DFT results

- CdMn2Cl6 in C2/m: HSE06 calculated direct band gap 4.72 eV
- Al(NH3)3Cl3 in P-1: r2SCAN+rVV10 electron band mass 0.42 m_0